WC run on tetragonal BaPt3Si (P4/nmm) finished: DOS near EF (about ±0.2 eV) = 0.243 states/eV per atom
rVV10 run on W2N3 (P63/mmc), +2.4% uniaxial strain along [0001] finished: DOS near EF (about ±0.2 eV) = 0.407 states/eV per atom, strain energy = 1.910 meV per atom, tension-positive uniaxial stress = 1.966 GPa
hybrid DFT (HSE06) run on tetragonal IrPd5Si3 (I-4m2) finished: DOS near EF (about ±0.2 eV) = 0.246 states/eV per atom, Hill-averaged shear modulus GH = 66.64 GPa, Hill Young's modulus EH = 179.0 GPa, c11 = 284.1 GPa, c12 = 173.1 GPa, c13 = 117.4 GPa
DFT (PBEsol) run on Ga4STe5 (C2/m) finished: DOS near EF (about ±0.2 eV) = 0.393 states/eV per atom
DFT (r2SCAN) run on Mn2Pt3Ni3 (Cm) (remark: not the ground state) finished: DOS near EF (about ±0.2 eV) = 0.619 states/eV per atom, degree of spin polarisation around EF = -38.17 %, largest atomic spin magnetic moment = 3.763 μB
MS-B86bl run on tetragonal Li8Si (I4/mmm) (remark: doubtful: the k-mesh, or the interpolation on it, may be too coarse) finished: DOS near EF (about ±0.2 eV) = 0.300 states/eV per atom
AM05 run on Sc2BC2 (I4/mmm), +1.5% biaxial strain in the (001) plane finished: DOS near EF (about ±0.2 eV) = 0.378 states/eV per atom
hybrid DFT (HSE06) run on GdCuO3 (R-3c) finished: DOS near EF (about ±0.2 eV) = 0.192 states/eV per atom, degree of spin polarisation around EF = -8.34 %, largest atomic spin magnetic moment = 6.871 μB